## BeZnS$_2$ in Pmn2$_1$
DFT-HSE06 results
lowest zone-centre optic mode frequency (negative when imaginary): 89.10 cm-1

## TiV$_4$W in F$\bar{4}$3m, (001) plane strained biaxially by +2%
TM results
cell volume per atom: 15 Å³/atom

## Na$_3$Ag$_3$Sb$_2$ in R$\bar{3}$m
PET-OMat-S+D3(BJ) (machine-learned potential) results
elastic constant C$_{44}$: 9.60 GPa
Poisson's ratio (Hill): 0.332
longitudinal sound speed in the polycrystalline material: 3.001 km/s
polycrystalline transverse sound velocity: 1.504 km/s
Θ$_D$ (elastic): 173.2 K

## P$_2$Sb$_2$S$_3$ in R$\bar{3}$m
HSE06+D3(BJ) results
density of states N(E) averaged over approximately E$_F$ ± 0.2 eV: 0.165 states/eV per atom

## TiOs$_2$Sn in Fm$\bar{3}$m
DFT-HSE06 results
Poisson's ratio (Hill): 0.266
longitudinal sound speed in the polycrystalline material: 5.601 km/s
polycrystalline transverse sound velocity: 3.162 km/s
Θ$_D$ (elastic): 421.1 K

## FeNi$_2$ZnN in P4/mmm
SevenNet-l3i5 (machine-learned potential) results
formation energy per atom: -0.2 eV per atom

## Au2Ni3 in I4/mmm, at 3 GPa
DFT-PBEsol results
lowest zone-centre optic mode frequency (negative when imaginary): 95.48 cm-1

## MgPtPdAu in Pmmm
DFT-r2SCAN results
cell volume per atom: 16 Å³/atom